Calculated properties

At the rev-vdW-DF2 level, the reaction of adsorbed SiH4 with adsorbed Cl to give adsorbed SiH3 and adsorbed HCl on Mo(110) pre-covered with 5.3 Cl atoms per nm² (simulation cell of 1.12 nm² in the surface plane) (remark: not checked against measurements; the layer rearranges into a higher form than its reference, and a lower one may exist; it may split as it lands; an adsorbed state may be short-lived) shows a reaction energy relative to isolated adsorbed species, without coadsorbate interactions of 1.38 eV.
According to RPBE//rev-vdW-DF2, CH3OH* → CH2OH* + H* on the Si-terminated CoSi2(111) surface (remark: not checked against measurements) has a reaction energy relative to isolated adsorbed species, without coadsorbate interactions of 0.22 eV.
According to rev-vdW-DF2, the reaction CH2C(C)C(C)CH2* → 2 CH2CC* on Ru(10-15) (remark: not checked against measurements) has a reaction energy relative to isolated adsorbed species, without coadsorbate interactions of -0.51 eV.
According to r²SCAN+rVV10//rev-vdW-DF2, the conversion of RuCl4* + SiI3* to RuCl3* + SiClI3* on the Ru/Si-terminated (110) slab of RuSi in its CsCl-type phase (remark: this method puts whole depositions too far uphill) has a reaction energy relative to isolated adsorbed species, without coadsorbate interactions of 1.29 eV.
At the rev-vdW-DF2 level, dissociation of adsorbed SiH2I into SiH2* and I* on Si-terminated t-WSi2(112) (tetragonal) (remark: not checked against measurements) shows a reaction energy relative to isolated adsorbed species, without coadsorbate interactions of -0.56 eV.
At the r²SCAN+rVV10//rev-vdW-DF2 level, Al(CH3CH(CH2)CH3)* → Al* + CH3CH(CH2)CH3* on Al-terminated Al3Ta(110) (remark: this method puts whole depositions too far uphill) shows a reaction energy relative to isolated adsorbed species, without coadsorbate interactions of 0.07 eV.
According to r²SCAN+rVV10, the reaction O-H* + Ru(tmm)(CO)3 → O-Ru(CO)3(tmm·H)* (Ru(tmm)(CO)3 = tricarbonyl(trimethylenemethane)ruthenium) at a full inhibitor layer of acetic acid (bound by AcOH + OH* → C2H3O2* + H2O; 5.7 per nm²), less one molecule per cell, on native oxide of Co metal (wurtzite CoO(0001) model, 5.7 bridging OH groups per nm²) (lateral cell area: 1.40 nm²) (remark: not checked against measurements; other bonds change too) has a ΔE, separated reactants → adsorbed products of -0.97 eV.
At the rev-vdW-DF2 level, the reaction MoNBr2* → MoNBr* + Br* on Mo/N-terminated β-Mo2N(001) (remark: this method puts whole depositions too far uphill) shows a reaction energy relative to isolated adsorbed species, without coadsorbate interactions of -0.48 eV.
At the rev-vdW-DF2//r²SCAN+rVV10 level, the reaction N-H* + HfBr4 → N-HfBr3* + HBr (first ligand exchange) on β-Si3N4(0001) with 6.0 NH2 and 6.0 NH per nm² (1.50 nm² cell) (remark: not checked against measurements) shows an overall reaction energy, from separated reactants to separated products of 0.12 eV, a reaction energy from separated reactants to separated products, best site found of -0.60 eV, a reaction energy from separated reactants to adsorbed products, before desorption of -0.52 eV and a product desorption energy of 0.65 eV.
According to rev-vdW-DF2 on r²SCAN+rVV10 geometries, the reaction Si-CH3 + HF → Si-F + CH4 of one molecule with one Si-CH3 bond in porous carbon-doped oxide (SiCOH) with a methyl-to-silicon ratio of 2:3 (Si27C18O45H54 supercell) (one typical bond, r = 1.84 Å, θ(Si–C–X) = 110°/111°/112°, nearest neighbors of attacked Si: 3 O and 1 C, of leaving C: 3 H and 1 Si) (remark: the same calculation in r2SCAN+rVV10 missed its lab check on reaction energies; the glass is a bond-switching model) has an E_products − E_reactants (free molecule and empty glass as reactants, byproduct removed to the gas phase) of -1.42 eV.
At the HSE06-D3(BJ)//r²SCAN+rVV10 with a ωB97M-V cluster correction level, the etch step (*Si)SiCl3 + HCl(g) → *SiH + SiCl4(g) (HCl breaking the last Si-Si back bond; once the site has reacted with 2 Cl2; Ge in place of one of the site's Si neighbours) on Si(100)-(2×1), with one Cl on each dimer atom (1.18 nm² cell) (remark: not checked against measurements; includes the strain of a crowded layer; other bonds change too) shows a net reaction energy including product desorption, relative to the separated reactants of -2.80 eV, a reaction energy from the separated reactants to the adsorbed products, before desorption of -3.18 eV and an E_des of the gaseous product of 0.38 eV.
According to RPBE//rev-vdW-DF2, CH3N(CH3)CH2CHN(CH2)CH3* → CH3N(CH3)CH2CHN(CH)CH3* + H* on Al/Co-terminated CoAl(110) (remark: not checked against measurements) has a reaction energy relative to isolated adsorbed species, without coadsorbate interactions of -0.50 eV.
According to rev-vdW-DF2, the reaction C2H4* → CH2CH* + H* on Rh(211) (remark: not checked against measurements) has a reaction energy relative to isolated adsorbed species, without coadsorbate interactions of 0.00 eV.
At the rev-vdW-DF2//r²SCAN+rVV10 level, the reaction O-H* + MoO2Cl2 → O-MoO2Cl* + HCl at a full inhibitor layer of pyrrole (bound by pyrrole + OH* → C4H4N* + H2O; 2.7 per nm²), less one molecule per cell, on amorphous Al2O3 with 7.2 OH per nm² (1.11 nm² cell) (remark: not checked against measurements; one patch of a glass that a learned potential made; the slab has a lower form) shows a ΔE, separated reactants → adsorbed products of -0.55 eV and an energy of the separated products relative to the separated reactants of -0.04 eV.
At the rev-vdW-DF2 level, WO2Cl2* + Si* → WO2Cl* + SiCl* on W(110) (remark: this method puts whole depositions too far uphill; a pose with a barely broken bond is lower) shows a reaction energy relative to isolated adsorbed species, without coadsorbate interactions of 0.03 eV.
At the rev-vdW-DF2 level, the elementary step *SiBrI2 → *SiI2 + *Br on the Si/Ti-terminated (131) facet of TiSi2 (C54 structure, a < b < c) (remark: not checked against measurements) shows a reaction energy relative to isolated adsorbed species, without coadsorbate interactions of -0.39 eV.